Compound, Symmetry, Case, Functional, Remark, Result
vapor-phase oxidative addition (OA) step W(CO)5 + SiH2Cl2 → W(SiH2Cl)Cl(CO)5, -, -, ωB97M-V//ωB97X-D3(BJ) (ωB97X-V for some structures), this method missed its lab check on activation energies, activation enthalpy at 298 K relative to the separated reactants on the singlet surface -7.9 kJ mol⁻¹
gas-phase reaction cyclo[CH(CH3)CH2CH2CH2CH2CH2] → cyclo[C(CH3)CH2CH2CH2CH2CH2] + H, -, -, r2SCAN+rVV10//PBE0-D3(BJ), not checked against measurements, molar enthalpy of reaction at 298 K 378.3 kJ mol⁻¹
production of NH2⁻ plus MoO by dissociative attachment of a free electron to vapor-phase MoO(NH2), -, -, B2GP-PLYP-D3(BJ)//ωB97X-D3(BJ), not checked against measurements, "E_th (thermochemical, 0 K) 3.43 eV"
the reaction AlH(acac)* → AlH* + acac* on Cu(111), -, acac: acetylacetonate, r2SCAN+rVV10//rev-vdW-DF2, this method puts whole depositions too far uphill, ΔE_rxn (species adsorbed separately) 1.96 eV
"AlN(10-10) fully covered with Al-NH2 and N-H groups (one NH2 per top Al, one H per top N)", -, "Al atom (in C3H9AlNO; bonded to O and N, and to 2 N of the surface) of the adsorbed product of the step N-AlMe(OiPr)* + NH3 → N-Al(NH2)(OiPr)* + CH4 (earlier: AlMe2(OiPr) monomer binds at N-H and loses Me as CH4), coverage 1.08 per nm²", r2SCAN ΔSCF on r2SCAN+rVV10 geometries, "its lab check passed, but had no case like this; the product may have lower forms", Al 2p3/2 binding energy shift relative to the substrate peak 0.27 eV; initial-state contribution to the Al 2p3/2 core-level shift relative to the substrate peak -0.24 eV; core-hole screening contribution to the Al 2p3/2 BE shift relative to the substrate signal 0.51 eV
the gas-phase dissociative ionization e⁻ + MoF5(NHtBu) → MoF5⁺ + NHtBu + 2 e⁻, -, -, PBE0-D3(BJ)//ωB97X-D3(BJ), not checked against measurements, "E_th (thermochemical, 0 K) 12.16 eV"
B-tantalum pentoxide, "C2/c, #15", "H(O), on the 8f site with 2 Ta neighbours at a mean 1.92 Å, with the pure elements as reservoirs", r2SCAN with HSE06 band edges, not checked against measurements, defect formation energy at mid-gap 3.33 eV; preferred defect charge q with the electron chemical potential at mid-gap 1 e
gas-phase reaction ZnMeEt → ZnHMe + C2H4, -, -, r2SCAN-D4//PBE0-D3(BJ), not checked against measurements, "reaction enthalpy change, ΔH_rxn (298 K) 107.5 kJ mol⁻¹"
TaCoB2 (tantalum cobalt boride), "Pnma, #62", "r2SCAN structure, axes b < a < c", HSE06, -, "specific Sharvin conductance, (111) plane 0.203 ×10¹⁵ S/m²"
SiF3CH3* dissociation into CH3* and SiF3* on Ru(0001), -, -, optB88-vdW//rev-vdW-DF2, the same calculation in rev-vdW-DF2 missed its lab check, "forward barrier E_a,fwd, referenced to the adsorbed reactant 0.89 eV; transition-state energy referenced to the vapor-phase reactant 0.49 eV"
theta-alumina, "C2/m, #12", "N(O), charge +2, spin 1/2, on the O site with 3 Al at a mean 1.83 Å, about C1 symmetry, nucleus: O with 1 N at 1.38 Å and 2 Al at 1.85 to 2.24 Å, 1.38 Å from the atom with the most spin", HSE06, -, isotropic ¹⁷O hyperfine constant A_iso -22.9 MHz; A_dip(¹⁷O) (A∥ = A_iso + 2A_dip) -36.2 MHz; e²qQ/h for ¹⁷O -11.7 MHz; η 0.19; net unpaired spin inside the atomic Voronoi polyhedron 0.194 electrons; atomic s spin population ρ_s (PAW sphere) 0.004 electrons
HBr/β-Mo2N(001) (mixed Mo/N termination), -, -, rev-vdW-DF2, "some starts fell apart, so it may be short-lived", "d_min(Br–Mo), adsorbate Br to surface Mo 2.73 Å; Br–H bond length in the adsorbate 1.47 Å"
bixbyite In2O3, Ia-3, "Si on In's site next to interstitial O, charge +2, spin 1/2, on the In site with 6 O at a mean 2.19 Å, about C1 symmetry, nucleus: O with 1 O at 1.32 Å and 3 In at 2.21 to 2.49 Å, 1.32 Å from the atom with the most spin", HSE06, -, p contribution to the site's PAW-sphere spin magnetisation 0.281 electrons
Be-doped polar orthorhombic ZrO2 (Pca2₁) with Be on 3.12% of cation sites and charge-compensating vacancies on 1.56% of O sites, -, "(001) film at +2% biaxial strain, one quasi-random Zr31BeO63 cell", r2SCAN+rVV10, not checked against measurements, a lattice parameter 5.375 Å; b lattice parameter 5.179 Å; c lattice parameter 5.019 Å
beta-silicon nitride, -, "Sn(Si), net spin 1 μB at charge -1 and 0 μB at charge -2", DD-r2SCAN, one charge is never the lowest (negative U); it has rearranged away from the named sites, mass-weighted structural difference ΔQ = (Σ m_i ΔR_i²)^½ between charge states -1 and -2 15.40 amu^½ Å; maximum ionic displacement between the -1 and -2 charge states 1.37 Å
HF attack on a Si(OSiH3)2(OCH3)-OSiH3 cluster representing SiO2 with Si–O bond rupture in aqueous medium, -, "3 further explicit waters, etchant at 1 mol/L, associative path", ωB97M-V/C-PCM//B3LYP-D4, this method missed its lab check, "G_rel of the reactant complex (RC) at 25 °C, with the infinitely separated reactants set to zero 32.9 kJ mol⁻¹; free energy of TS1 (Si–F formation with H transfer) relative to the isolated reactants at 25 °C 72.2 kJ mol⁻¹; free-energy difference at 25 °C (first intermediate, an adduct, minus separated reactants) 63.6 kJ mol⁻¹; ΔG(IM2) relative to isolated reactants (adduct, T = 25 °C) 47.6 kJ mol⁻¹; Gibbs free energy of the product complex relative to the separated reactants at 25 °C 35.2 kJ mol⁻¹"
CH3C(O)2CHC(CH2)O* + O* → CH3C(O)2CHC(CH)O* + OH* step on the (110) surface of Mo, -, -, r2SCAN+rVV10//rev-vdW-DF2, the same calculation in rev-vdW-DF2 missed its lab check, activation energy relative to the separately adsorbed reactants 1.58 eV
clean Ge(100)-p(2×2) with buckled dimers, -, "surface Ge atom (bonded to 3 Ge, and to O of the adsorbate; 0.7 Å below the adsorbate-free surface's top heavy atom) beside intact adsorbed acetic acid, coverage 0.78 per nm²", HSE06 ΔSCF on r2SCAN+rVV10 geometries, a 3p hole stands in for the 3d one, binding energy E_b of the germanium 3d5/2 level with respect to the vacuum level of the surface without adsorbates (calibrated to one measured line) 34.39 eV; Ge 3d5/2 binding energy shift relative to the substrate peak 0.57 eV
TaPt3 intermetallic, "Pmmn, #59", "r2SCAN structure, axes a < c < b", HSE06, -, "specific Sharvin conductance, (001) plane 0.259 ×10¹⁵ S/m²; specific Sharvin conductance, (100) plane 0.518 ×10¹⁵ S/m²; specific Sharvin conductance, (010) plane 0.532 ×10¹⁵ S/m²; specific Sharvin conductance, (110) plane 0.493 ×10¹⁵ S/m²; specific Sharvin conductance, (101) plane 0.436 ×10¹⁵ S/m²; specific Sharvin conductance, (011) plane 0.415 ×10¹⁵ S/m²"
Ni, Fm-3m, "adsorbed atomic O on the (111) surface, unreconstructed, with the A step (close-packed, with a square microfacet), on the vicinal (557) surface with terraces 12.0 Å wide, one O per 7.3 Å of step, with O at the step, in an hcp hollow, bonded to 2 Ni of the terrace and 1 Ni of the step's foot", PBEsol, not checked against measurements; on a coarse k-mesh; may be a saddle, relative energy ΔE with respect to the preferred site at the step 0.51 eV
rocksalt MgO/CaO (001) superlattice, -, "3 and 1 cation planes in turn, stress-free, space group P4/mmm, pseudocubic axes a ≤ b", LDA, not checked against measurements, unit cell parameter a 4.361 Å; b-axis lattice constant 4.361 Å; unit cell parameter c 4.296 Å; cell volume per formula unit 20.43 Å³
"InGaZnO4 (amorphous, low density, 5.24 g/cm³)", -, "Ga atom (bonded to 4 O at 1.82 to 1.89 Å) (the lower in coupling of 2 such), defect-free, quenched sample 4", r2SCAN, such values missed their lab check; a learned potential made the glass, ⁷¹Ga quadrupolar coupling constant C_Q 12.5 MHz; quadrupole asymmetry parameter η 0.57
epitaxial Hf film lattice-matched in plane to single-layer MoS2, -, 1 monolayer, r2SCAN+rVV10, -, "vacuum level relative to the Fermi level 4.38 eV; shortest interfacial bond length to substrate S 2.49 Å; Bader charge per atom in the first layer 0.77 e; absolute Hirshfeld spin moment per atom of the top layer 0.67 Bohr magnetons; d-band centre of the outermost atomic layer, referenced to the Fermi energy 1.48 eV"
gas-phase elimination of an atomic fluorine anion from InFCl2⁻ to leave InCl2, -, -, ωB97M-V//ωB97X-D3(BJ), not checked against measurements, D(0 K) 3.58 eV
Al (aluminum), "Fm-3m, #225", "(111) cleavage through a layer of substitutional Ge on Al sites, 3.63 Ge per nm² or 1 per 4 primitive cells of the plane, neutral cell, cut between atomic planes 2.30 Å apart", PBEsol on rescaled r2SCAN geometries, the same calculation in r2SCAN missed its lab check, "E_seg per Ge atom (bulk → relaxed cleavage surface, negative values weaken cohesion) -0.30 eV; relative change in relaxed work of separation with respect to the pure crystal -8.8 %"
an O vacancy near the interface of monoclinic HfO2(001) on amorphous SiO2, -, "2.6 Å into the monoclinic HfO2 from interface 2, at a site bonded to 4 Hf, Fermi level at the VBM of monoclinic HfO2, against O2 molecules", HSE06, one site in one model; not checked against measurements, formation energy (q = +2) -1.47 eV; formation energy (q = +1) 2.37 eV; formation energy (q = 0) 6.39 eV
reaction AlH3(PH3)(g) → AlH3(g) + PH3(g), -, -, CCSD(T)//ωB97X-D3(BJ), not checked against measurements, "bond strength (BDE, 0 K) 0.55 eV"
an isolated pair of neutral Sc and Cu atoms, -, "lowest electronic state found, relative to the separate atoms", scalar-relativistic Hartree-Fock, not checked against measurements, interatomic potential energy U(r) at r = 1.1 Å 48.99 eV; interatomic potential energy U(r) at r = 1.2 Å 31.96 eV; interatomic potential energy U(r) at r = 1.3 Å 21.31 eV; interatomic potential energy U(r) at r = 1.4 Å 14.65 eV; interatomic potential energy U(r) at r = 1.5 Å 10.41 eV; interatomic potential energy U(r) at r = 1.6 Å 7.496 eV
"SiO2 (amorphous, OH surface density 4.1/nm²)", -, "etch step (*O)SiF3 + HCOOH(g) → *OH + SiF3(OCHO)(g) (HCOOH breaking the last Si-O back bond; once the site has reacted with 2 HF), at the Si that starts bonded to F at 1.56, F at 1.57, F at 1.57 and O at 1.60 Å, whose 1.60 Å bond breaks, 1.45 nm² cell", r2SCAN+rVV10, "one patch of a glass that a learned potential made; one site of one small amorphous model; the surface is metastable, as it has a lower form", "Δμ_⊥ per cell (outward positive, post-step minus pre-step surface, any gas product gone) 0.02 e Å"
tetragonal (P42/nmc) Hf0.5Zr0.5O2 with Mg on 3.12% of the cation sites and compensating vacancies on 1.56% of the O sites, -, "clamped to the polar phase's (111) plane at +1% biaxial strain, in its own lowest orientation, one quasi-random Zr16Hf15MgO63 cell", r2SCAN+rVV10, "this method missed its lab check; the tetragonal cell is distorted, and is tetragonal only on average", ΔE vs. polar Pca21 film 30.2 meV per formula unit
TaC (tantalum carbide), "Fm-3m, #225", "interstitial N (N(i)) diffusion, at the highest saddle for diffusion in three dimensions, N next to 4 C and 4 Ta", r2SCAN, -, Bader charge on N -1.30 e; volume of the N atom's Bader basin 7.4 Å³
amorphous In-Ga-Zn oxide (In:Ga:Zn = 4:1:1), -, "O atom (bonded to 1 In and 3 Zn; 3.38 Å from the defect) at an O vacancy holding one H (charge -1; as H on metal; the missing O was bonded to 1 In and 2 Ga; nearest metals Zn at 1.7 Å, In at 1.8 Å, In at 2.3 Å, In at 2.4 Å and Ga at 3.5 Å)", LAK on r2SCAN geometries, "such values missed their lab check; a learned potential made the glass; metals trap two of the electrons, and in HSE06 such forms are almost never as stable as charge +1", ¹⁷O quadrupolar coupling constant C_Q 1.14 MHz